Simulation summary

| compound | symmetry | system | functional | result |
|---|---|---|---|---|
| SnSb2Se3S | P21/m | - | r2SCAN+rVV10 | density ρ 5.53 g/cm³; formation energy ΔE_cp relative to the most competing phases 12 meV/atom; E_coh 3.24 eV atom⁻¹ |
| AgCuCdSiSe4 | I-4, tetragonal | - | DFT (r2SCAN) | magnetic moment per atom 0.00 μ_B/atom |
| ZnAl2S4 (zinc thioaluminate) | R32, rhombohedral | (02-21) face | DFT (r2SCAN) | E_surf 0.28 J/m² |
| AgGeSiTe4 | P2/c, monoclinic | - | r2SCAN+rVV10 | density ρ 5.51 g/cm³; formation energy ΔE_cp relative to the most competing phases 52 meV/atom; E_coh 3.17 eV atom⁻¹ |
| AlMoO3 | R-3, rhombohedral | - | r2SCAN+U | saturation magnetization 0.00 T; lowest energy among non-FM spin configurations, referenced to FM -463 meV per magnetic atom |
| MnGeTe3 | C2/m, monoclinic | - | DFT (r2SCAN) | cell volume per atom 30.2 Å^3/atom |
| K2CaCdSb2 | Pmc21 | - | r2SCAN+rVV10 | enthalpy of formation -0.75 eV atom⁻¹ |
| Co4Ni3Pd | Amm2 | double counting: fixed, bands: r2scan, kelvin: 600 | r2SCAN+DMFT at 600 K with a fixed double counting, paramagnetic | PM-state E_gap (DMFT) 0.0 eV; max. long-lived local moment m_z (DMFT, PM phase) 1.05 μB; largest instantaneous local magnetic moment along one axis from DMFT 1.68 μB |
| Rb10MnGa9O20(OH)4 | P1, triclinic | - | r2SCAN+rVV10 | calculated band gap 0.85 eV |
| Ba2LaNb5O15 | P4/mbm, tetragonal | - | DFT (r2SCAN) | density ρ 5.88 g/cm³; formation energy ΔE_cp relative to the most competing phases 5 meV/atom; E_coh 6.76 eV atom⁻¹; density of states at the Fermi energy 0.15 per eV per atom |
| LaAl4Si3 | P-3m1, trigonal | - | DFT (r2SCAN) | cell volume per atom 22.2 Å^3/atom |
| InAl4N5 | I-4, tetragonal | - | hybrid DFT (HSE06) | cell volume per atom 11.2 Å^3/atom |